First-principles data

Crystal, Theory, Remark, Calculated electronic gap counting tail states [eV]
amorphous Si30.8Sc5.9O49.4N13.9, HSE06, a learned potential made the glass, 4.73